First-principles data

[DFT (PBEsol)] CaCu3Ir4O12 [Im-3, cubic], Fe incorporated on the Cu sublattice, 1 in 6: spin polarisation near the Fermi level = -7.92 %, net spin moment of the cell = 2.149 μB, largest spin moment on one atom = 2.279 μB
[HSE06 hybrid DFT] MgGaAs [C2, monoclinic], (100) facet, 3.7 Å film: theoretical smallest direct gap = 0.197 eV
[MGGAC] TaNbMo4P6 [P-6m2, hexagonal], As incorporated on the P sublattice (next to 3 Mo and 3 Ta), 1 in 18: density of states within about 0.4 eV of the Fermi level = 0.436 states/eV per atom
[r2SCAN meta-GGA] In3Ga5As8 [P1, triclinic], neutral In vacancy defect (site 3 of 3), 32-atom cell: theoretical widest gap near the Fermi level = 0.422 eV, theoretical gap between filled and empty levels = 0.000 eV